Task: estimate the PET-OMat-S (machine-learned potential) result for cubic MnCoS (F-43m) (at 3 GPa).
Answer: V/N 13.2 Å3/atom

Q: What does PBEsol give for monoclinic MgZnW2O8 (P2) (-2% biaxial strain in the (001) plane)?
A: The theoretical minimum vertical band gap is 3.029 eV.